According to DFT-r2SCAN, hole self-trapping in tilasite (CaMg(AsO4)F) has a trapping energy of 1.13 eV, an energy level above the valence band maximum of 2.75 eV and a strain energy of the distorted lattice of 1.62 eV.
At the r2SCAN+rVV10 level, rhombohedral Sb(SeO3)2 (R3) shows a formation energy from the elements of -0.9 eV atom⁻¹.
At the DFT-r2SCAN level, Be interstitial migration in zinc-blende ZnS (q = +2) (remark: this method missed its lab check) shows a three-dimensional diffusion barrier of 1.29 eV.
According to DFT-r2SCAN, the (10-10) surface of hexagonal K3Ta3O6(BO3)2 (P-62m) (terminated by half a layer of O over K, from the bulk band edges) has an E_vac − E_CBM of 4.0 eV.
According to r2SCAN+rVV10 with HSE06 band edges, interstitial H in Sr4As2O (I4/mmm) (in the growth that favours it most) has an E_form at the VBM (q = +1) of 0.34 eV and an E_form at the VBM (q = -1) of 2.08 eV.
According to r2SCAN with HSE06 band edges, a missing Zn atom (V(Zn)) in stannite-type Cu2ZnGeSe4 (under the most favorable growth conditions for the defect) (remark: further charges may be stable) has a defect formation energy at mid-gap of 0.88 eV.
According to DFT-r2SCAN, dilute-limit Cu incorporation in tetragonal BaAg2Sn2 (I4/mmm) (remark: it replaces Ag; with a chemical potential of -0.04 eV for the replaced atom) has a solution energy relative to the elemental solute of 0.21 eV.
According to r2SCAN with HSE06 band edges, a vanadium-on-Mg substitution in orthorhombic Mg3SeS2 (Immm) (4i site, fractional coordinates 0, 0, 0.33, growth regime where this defect forms most readily) has an E_form at the VBM (q = +3) of -0.69 eV, an E_form at the VBM (q = +2) of -0.95 eV, an E_form at the VBM (q = +1) of -0.81 eV, an E_form at the VBM (q = 0) of 0.31 eV and an E_form at the VBM (q = -1) of 4.25 eV.
According to r2SCAN+rVV10 with HSE06 band edges, S on the Si site (S(Si)) in triclinic Tl2SiS3 (P-1) (under the most favorable growth conditions for the defect) has a defect formation energy at mid-gap of 0.54 eV.
According to DFT-r2SCAN, a neutral missing Si atom (V(Si)) in FeB-type ZrSi (at the Si-rich extreme) has a defect formation energy without geometry optimisation of 3.01 eV.
At the DFT-HSE06 level, a Fe-on-Ge substitution (Fe(Ge)) in beta-NaFeO2-type CdGeN2 shows an E(+1/+2) - E_VBM of 0.41 eV, an E_CBM - E(+1/+2) of 1.85 eV, an E(0/+1) - E_VBM of 0.53 eV, an E_CBM - E(0/+1) of 1.73 eV, an E(−1/0) - E_VBM of 1.10 eV and an E_CBM - E(−1/0) of 1.16 eV.
At the DFT-r2SCAN level, the (10-14) surface of rhombohedral YScN2 (R-3m) (terminated by YScN2 over YScN2) shows a calculated surface gap of 0.41 eV.
At the DFT-r2SCAN level, the (001) surface of tetragonal MgGa2SnN4 (I-42m) (terminated by half a layer of Ga over 2 N) shows an out-of-plane displacement of outer gallium atoms (positive away from the slab centre) of -0.53 Å.
At the r2SCAN+rVV10 with HSE06 band edges level, Cs vacancy in anti-CdCl2-type Cs2O (R-3m) shows a zero-phonon transition energy for electron capture by the q = 0 defect of 1.49 eV, a relaxation energy E_rel (electron capture, initial charge 0) of 0.55 eV, a mean energy of the phonons coupled to electron capture by a center of charge 0 of 27 meV, a Huang–Rhys factor (lower bound) for electron capture in the 0 charge state of 20.1, a classical energy barrier to non-radiative electron capture by the defect in charge state 0 of 0.40 eV and a free-to-bound emission peak (radiative electron capture, initial q = 0) of 0.94 eV.
At the r2SCAN on a learned potential's paths level, La diffusion via vacancies in orthorhombic perovskite LaGaO3 (ion charge: 3, path: the easiest that leads in all three directions) shows an activation energy for migration in all three dimensions of 3.83 eV.
According to r2SCAN+rVV10 with HSE06 band edges, an I-on-Se substitution (I(Se)) in γ-GaSe (crystallographic site 3a located at 0, 0, 0.29) has a number of unpaired electrons per defect of charge +1 of 0.00, a number of unpaired electrons per defect of charge 0 of 1 and a number of unpaired electrons per defect of charge -1 of 0.00.
According to r2SCAN+rVV10 with HSE06 band edges, a Fe-on-Te substitution (Fe(Te)) in rhombohedral Bi6TeO12 (R-3) (remark: further charges may be stable) has an E(+1/+2) - E_VBM of 0.57 eV, an E_CBM - E(+1/+2) of 2.96 eV, an E(−1/+1) - E_VBM of 0.74 eV, an E_CBM - E(−1/+1) of 2.79 eV, an E(−2/−1) - E_VBM of 1.46 eV and an E_CBM - E(−2/−1) of 2.06 eV.
At the DFT-r2SCAN level, a neutral Se vacancy in Zn4TeSe2S (I-42m) (Se-rich) shows an E_f of 3.9 eV.
At the r2SCAN with HSE06 band edges level, F on Se's site in HgBeSe2 (I-42d) (in the growth that favours it most) shows a defect formation energy at mid-gap of 1.45 eV.
At the DFT-HSE06 level, interstitial H in BaSrZn2O2Se2 (P3m1) shows an E(−1/+1) - E_VBM of 2.64 eV and an E_CBM - E(−1/+1) of 0.49 eV.
At the DFT-r2SCAN level, dilute-limit Y incorporation in purple plague (AuAl2) (Fm-3m) (remark: it replaces Al; with a chemical potential of -0.63 eV for the replaced atom) shows a solution energy relative to the elemental solute of -0.24 eV.
At the DFT-HSE06 level, Mg on Hf's site in HfO2 (Pca21) shows an E(0/+1) - E_VBM of 0.83 eV, an E_CBM - E(0/+1) of 5.25 eV, an E(−2/0) - E_VBM of 1.35 eV and an E_CBM - E(−2/0) of 4.74 eV.
According to r2SCAN+rVV10 with HSE06 band edges, K vacancy in KLi2AsSe4 (I-42m) (remark: further charges may be stable) has a zero-phonon transition energy for electron capture by the q = 0 defect of 1.13 eV, a relaxation energy E_rel (electron capture, initial charge 0) of 0.57 eV, a mean energy of the phonons coupled to electron capture by a center of charge 0 of 23 meV, a Huang–Rhys factor (lower bound) for electron capture in the 0 charge state of 25.0, a classical energy barrier to non-radiative electron capture by the defect in charge state 0 of 0.14 eV and a free-to-bound emission peak (radiative electron capture, initial q = 0) of 0.57 eV.
According to DFT-HSE06, the (100) surface of B1 BaTe (terminated by BaTe over BaTe, from the bulk band edges) has a valence band maximum below the vacuum level of 4.8 eV. In experiments on BaTe (cubic, Fm-3m), the ionisation energy is 4.8 eV (298 K, photoelectric threshold).
According to r2SCAN+rVV10 with HSE06 band edges, Pm on Bi's site in YBiSe3 (P21/m) (in the growth that favours it most) has a defect formation energy at mid-gap of 0.12 eV.
According to r2SCAN with HSE06 band edges, O vacancy in La2MgTiO6 (P21/c) (site 4e at 0.33 0.22 0.04, in the growth that favours it most) (remark: further charges may be stable) has an E_form at the VBM (q = +2) of -6.39 eV, an E_form at the VBM (q = +1) of -3.03 eV and an E_form at the VBM (q = 0) of 0.97 eV.
At the r2SCAN with HSE06 band edges level, interstitial Pd in MgPd2PtO6 (Cmmm) (in equilibrium with the phases into which the crystal would decompose) (remark: further charges may be stable) shows a defect formation energy at mid-gap of 4.72 eV.
According to r2SCAN with HSE06 band edges, a Li-on-Mg substitution (Li(Mg)) in tetragonal Sr2MgMoO6 (I4/m) (under the most favorable growth conditions for the defect) has an E_form at the VBM (q = -1) of 2.02 eV.
According to r2SCAN with HSE06 band edges, Mg vacancy in MgAs2 (I4122) (in the growth that favours it most) (remark: further charges may be stable) has an E_form at the VBM (q = +2) of 1.84 eV, an E_form at the VBM (q = +1) of 1.99 eV, an E_form at the VBM (q = 0) of 2.12 eV, an E_form at the VBM (q = -1) of 2.79 eV and an E_form at the VBM (q = -2) of 3.51 eV.
According to DFT-r2SCAN, the (100) surface of cubic GdTl3 (Pm-3m) (terminated by GdTl over 2 Tl and, on the other side, terminated by 2 Tl over GdTl) has a surface energy averaged over both terminations of 0.70 J/m² and a mean tensile surface stress τ (in-plane average) of 1.5 N/m.
According to r2SCAN with HSE06 band edges, a missing Hg atom (V(Hg)) in rhombohedral HgGa4P4Se (R3m) (remark: further charges may be stable) has an E(−1/0) - E_VBM of 0.08 eV, an E_CBM - E(−1/0) of 1.55 eV, an E(−2/−1) - E_VBM of 0.21 eV and an E_CBM - E(−2/−1) of 1.42 eV.
At the r2SCAN with HSE06 band edges level, a N-on-O substitution (N(O)) in monoclinic Sr2CaMoO6 (P21/c) (crystallographic site 4e, x/a = 0.36, y/b = 0.23, z/c = 0.05) (remark: further charges may be stable) shows a zero-phonon transition energy for electron capture by the q = 0 defect of 2.03 eV, a relaxation energy E_rel (electron capture, initial charge 0) of 1.52 eV, a mean energy of the phonons coupled to electron capture by a center of charge 0 of 49 meV, a Huang–Rhys factor (lower bound) for electron capture in the 0 charge state of 30.9 and a classical energy barrier to non-radiative electron capture by the defect in charge state 0 of 0.04 eV.